Task: estimate the DFT-PBEsol result for intermetallic Y5Ru3 in P63/mcm.
Answer: net spin moment 0.0 μ_B/atom

Task: estimate the DFT-r2SCAN result for yttrium bismuth oxide (YBi3O6) in I-42m.
Answer: net spin moment 0.0 μ_B/atom